Computed values

PBEsol on r²SCAN+rVV10 geometries predicts that the perovskite polymorph of KNbO<sub>3</sub> ((110) thin film at a biaxial misfit strain of +2%, Cm symmetry, a ≤ b in pseudocubic notation) (remark: not checked against measurements; functionals give different space groups; one mode may be slightly unstable) has a mean O Born charge Z* parallel to a of -3.00 e, an average Born dynamical charge of O along b of -3.00 e and an avg. O Born effective charge (BEC, cc component) of -2.72 e. binary-encounter-Bethe (BEB) theory on G0W0 levels//ωB97X-D3(BJ) predicts that gaseous SiCl2(NMe2)2 (name: dichlorobis(dimethylamino)silane) (remark: this method missed its lab check) has a maximum total electron-impact ionization cross section of 26.5 Å². HSE06 predicts that La,P-codoped polar orthorhombic HfO<sub>2</sub> (Pca2₁) with 3.12% La and 3.12% P on the cation sites (zero stress, single Hf<sub>30</sub>LaPO<sub>64</sub> SQS, single domain, axis 1 ∥ long axis, axis 3 ∥ P (fluorite reference)) (remark: not checked against measurements) has a C44 of 90 GPa, a C55 of 72 GPa and a C66 of 114 GPa. r²SCAN molecular dynamics gives one impact of a neutral 25 eV Ar atom on Si(100)-(2×1), with one OH and one H on each dimer, and every OH on the same side of the row, after 3.4 exchanges per nm² of OH for Cl (normally incident, aimed 1.39 Å from Cl at height 1.9 Å and 1.74 Å from Si at depth 0.1 Å, substrate temperature 0 K, depths relative to the highest substrate atom, negative above it) (remark: one trajectory, not a mean) a depth z of the projectile 1.2 fs into the simulation of -5.33 angstrom, a depth z of the projectile 7.1 fs into the simulation of -4.68 angstrom, a depth z of the projectile 13 fs into the simulation of -4.03 angstrom, a depth z of the projectile 19.1 fs into the simulation of -3.38 angstrom, a depth z of the projectile 25.9 fs into the simulation of -2.75 angstrom and a depth z of the projectile 33.3 fs into the simulation of -2.16 angstrom. HSE06 (partly with r²SCAN force constants) + T-matrix predicts that Er at the Si position (Er<sub>Si</sub>) in 4H-SiC (polytype 4H, cubic (k) Si lattice site, charge state q = -1) (remark: not checked against measurements; the defect's scattering is probably a little low; a charged defect's resonance can depend on the cell's size; from a small supercell, whose images affect the defect strongly) has a minimum resonant phonon-scattering frequency, sharp or broad, from the phase shifts δ(ω) of 3.0 THz. r2SCAN gives diffusion of interstitial N in theta-Al<sub>2</sub>O<sub>3</sub> (path: the lowest for long-range travel along one line, charge -3) (remark: a rival form or path lies close; not checked against measurements) a minimum eigenvalue of ΔP<sub>ij</sub> = P<sub>ij</sub>(saddle) − ⟨P<sub>ij</sub>(ground state)⟩, averaged over orientations, P being the elastic dipole tensor (positive for expansion) of -16.4 eV, an intermediate principal value of the saddle-point elastic dipole tensor relative to the orientation-averaged ground state (positive = expansive) of -0.2 eV and a maximum eigenvalue of the elastic dipole difference P<sub>saddle</sub> − ⟨P<sub>gs</sub>⟩, with ⟨ ⟩ the average over orientations (positive = expansive) of 3.6 eV. r2SCAN gives V_O close to the interface of SiO<sub>2</sub> with unstrained Si<sub>0.25</sub>Ge<sub>0.75</sub>(001) (5.6 Å from interface 2 in a-SiO<sub>2</sub>, coordinated by 2 Si) (remark: one site in one model; shallow levels aren't counted) a stable charge state q for E<sub>F</sub> anywhere in the Si<sub>0.25</sub>Ge<sub>0.75</sub> band gap of 0.00 e. LAK on r²SCAN geometries gives an O atom (bonded to 4 In at 2.06 to 2.43 Å) in amorphous In-Ga oxide (In:Ga = 2:1) (defect-free, quenched sample 4) (remark: such values missed their lab check; a learned potential made the glass) a ¹⁷O quadrupolar coupling constant C_Q of -4.04 MHz. r2SCAN predicts that a Zn atom (bonded to 5 O; 3.50 Å from the defect) at an O vacancy (charge +2; the missing O was bonded to 2 In and 2 Zn; nearest metals Zn at 1.8 Å, In at 2.3 Å, In at 2.3 Å, Zn at 2.8 Å and Ga at 3.3 Å) in amorphous In-Ga-Zn-O (In:Ga:Zn = 1:1:2) (remark: not checked against measurements; a learned potential made the glass; without the cell's charged background, about 0.2 eV higher per unit of positive charge; with the core hole its sign may differ) has a Zn 1s BE shift (initial state only) vs. mean Zn BE of the defect-free film of 0.14 eV and a change in the atom's initial-state Zn 1s binding energy on introducing the defect of 0.40 eV. rev-vdW-DF2 gives the band of the Mo-N stretch of N bonded to two C and Mo (mixed with the skeletal bend at Mo bonded to four N; the higher in wavenumber of 2 such; one mode per cell) at the reacting site after the step N-H* + Mo(NtBu)2(NMe2)2 → N-Mo(NtBu)2(NMe2)* + HNMe2 on β-Si<sub>3</sub>N<sub>4</sub>(0001) surface terminated with 6.0 NH<sub>2</sub> and 6.0 NH per nm² (cell covering 1.5 square nanometres) (remark: the product may have lower forms) an average length of the bonds undergoing the stretching vibration of 1.976 angstrom. rev-vdW-DF2 gives CH<sub>3</sub>CH<sub>2</sub>OH* → CH<sub>2</sub>CH<sub>2</sub>OH* + H* on Mo(110) precovered with 1.8 CH<sub>2</sub>CHCHCH<sub>2</sub>/nm² (1.12 nm² of surface per periodic cell) (remark: this method missed its lab check on clean surfaces' barriers; the layer has a lower arrangement that the search missed) a forward barrier E<sub>a</sub>,fwd, referenced to the adsorbed reactant of 0.77 eV, a reverse barrier height, E<sub>b</sub>,rev, from products at infinite separation on the surface of 1.33 eV and a difference in gas-referenced transition-state energy between the covered and clean surfaces (covered − clean) of 0.24 eV. RPBE//r²SCAN+rVV10 predicts that the reaction Ge-H* + AlMe2(OiPr) → Ge-Me* + AlHMe(OiPr) (ligand's swap with surface hydrogen) on Ge(100)-(2×1), with one H on each dimer atom (1.28 nm² cell) (remark: not checked against measurements) has an E<sub>a</sub> from the adsorbed state of 1.28 eV, an apparent barrier referenced to separated reactants of 1.66 eV, a reverse barrier from the adsorbed products of 0.86 eV and an energetic span of the reaction path, desorption included (largest rise from any state to a later one) of 1.66 eV. ωB97M-V/SMD//B3LYP-D4 predicts that the first intermediate in the aqueous cleavage of the Si-H bond of SiH3-H by OH⁻ with N(CH3)4⁺ (3 further explicit waters, etchant at 1 mol/L, its parts already together, associative path; at this point: adduct) has a Wiberg bond index of the Si–H bond to the leaving group of 0.90, an IAO atomic charge at the Si centre of 0.66 e, a net atomic charge of the leaving H from IAO population analysis of -0.21 e and a Wiberg bond index of the newly formed Si–O bond of 0.34. transition-state theory on r²SCAN+rVV10 gives the reaction O-H* + O-AlEt2* → (O)2AlEt* + C2H6 (later ligand exchange; following O-H* + AlEt3 → O-AlEt2* + C2H6; the grafted Al is bonded to one O and one OH of the surface) on amorphous Ta<sub>2</sub>O<sub>5</sub> with 4.7 OH/nm² (cell cross-section 1.27 nm² parallel to the surface) (remark: this method missed its lab check on barriers; one patch of a glass that a learned potential made) a log10 k (k in s⁻¹) at 100 °C of 0.5, a log10 k (k in s⁻¹) at 200 °C of 3.1, a log10 k (k in s⁻¹) at 300 °C of 4.8 and a log10 k (k in s⁻¹) at 400 °C of 5.9. RPBE//rev-vdW-DF2 gives the surface reaction SiHCl<sub>3</sub>* → SiHCl<sub>2</sub>* + Cl* over IrSi(011), Si-terminated, axes b < a < c, with a preadsorbed F density of 5.1 per nm² (1.57 nm² of surface per periodic cell) (remark: not checked against measurements) a reaction energy relative to isolated adsorbed species, without coadsorbate interactions of 0.23 eV. optB86b-vdW on r²SCAN geometries predicts that vacancy-mediated Sb diffusion in W [No. 223] (on the W sublattice, in a pair with one W vacancy) (remark: the same calculation in r2SCAN missed its lab check on differences between solutes) has a Q with thermal equilibrium vacancies of 5.88 eV and a diffusion activation energy at constant vacancy concentration of 2.28 eV.